{"formula": "AgAu₄Ge", "sg": "Amm2", "xc": "r2SCAN", "mean ε2 over 800–2500 nm (interband only, no Drude term)": 59}
{"formula": "Ni₂SnTe", "sg": "P6̄m2", "xc": "r2SCAN", "principal component of the electric field gradient at the tellurium site [×10²¹ V/m²]": 3.65, "EFG asymmetry (Te)": 0.00}
{"formula": "MnFe3Nb8O24", "sg": "P1", "xc": "r²SCAN+U", "calculated minimum vertical gap between the valence and conduction bands [eV]": 1.92}
{"formula": "LaNi₄Au", "sg": "F4̄3m", "xc": "r2SCAN", "principal component of the electric field gradient at the lanthanum site [×10²¹ V/m²]": 0.00, "principal component of the electric field gradient at the nickel site [×10²¹ V/m²]": -0.82, "EFG asymmetry (Ni)": 0.00, "Ni quadrupolar coupling magnitude [MHz]": 3.23, "highest pure quadrupole resonance frequency of nickel [MHz]": 1.61, "principal component of the electric field gradient at the gold site [×10²¹ V/m²]": 0.00}
{"formula": "Cs₂CdU₃S₈", "sg": "R3m", "xc": "r²SCAN+rVV10", "absolute local spin moment on U including SOC [μ_B]": 1.78, "total spin magnetic moment with spin-orbit coupling [μB per formula unit]": 5.66}
{"formula": "Tl₂MgSnCl₆", "sg": "P2₁/c", "xc": "r²SCAN+rVV10", "electron occupation of the 6s subshell per thallium atom": 2.0, "occupied Tl 6s band center relative to the valence band maximum [eV]": -3.39, "electron occupation of the 6p subshell per thallium atom": 0.7, "electron occupation of the 5s subshell per tin atom": 1.9, "occupied Sn 5s band center relative to the valence band maximum [eV]": -4.29, "electron occupation of the 5p subshell per tin atom": 1.3}
{"formula": "Ba₃SrNb₂O₉", "sg": "P3̄m1", "xc": "r2SCAN", "mean atoms-in-molecules (AIM) charge on Ba [e]": 1.60, "mean atoms-in-molecules (AIM) charge on Sr [e]": 1.59, "mean atoms-in-molecules (AIM) charge on Nb [e]": 2.82, "mean atoms-in-molecules (AIM) charge on O [e]": -1.34}
{"formula": "LiYZnP2", "sg": "P3m1", "xc": "r2SCAN", "average electron effective mass [m0]": 0.50}
{"formula": "La₇Sn₃C₂", "sg": "Cmmm", "xc": "r2SCAN", "average volume per atom [Å^3/atom]": 29.0}
{"formula": "Ca₂MnVO₇", "sg": "Cm", "xc": "r²SCAN+U", "electron density-of-states effective mass [m0]": 4.7, "CB effective density of states at 300 K [per cm³]": 2.6e+20, "energy offset of the next same-spin conduction band [eV]": 0.39, "effective mass of holes [m0]": 40, "hole DOS effective mass [m0]": 22, "valence band effective density of states Nv at 300 K [per cm³]": 2.6e+21}
{"formula": "SrLaAg2", "sg": "Amm2", "xc": "r2SCAN", "electronic density of states at the Fermi level N(EF) [per eV per atom]": 0.75}
{"formula": "K₆Sn₃As₅", "sg": "Pmmn", "xc": "r²SCAN+rVV10", "electron occupation of the 3p subshell per potassium atom": 6.0, "occupied K 3p band center relative to the valence band maximum [eV]": -14.54, "electron occupation of the 5s subshell per tin atom": 1.4, "occupied Sn 5s band center relative to the valence band maximum [eV]": -7.19, "electron occupation of the 5p subshell per tin atom": 2.4, "electron occupation of the 4s subshell per arsenic atom": 1.7}